Q: What does r2SCAN+D3(BJ)-ATM+SOC give for Rb2SCl4IBr (I4mm, no. 107)?
A: The volume is 29.8 Å³ per atom.

Q: What does DFT-r2SCAN give for NaGeCl3 (R3c) (+1.5% biaxial strain in the (0001) plane)?
A: The volume is 30.4 Å³ per atom.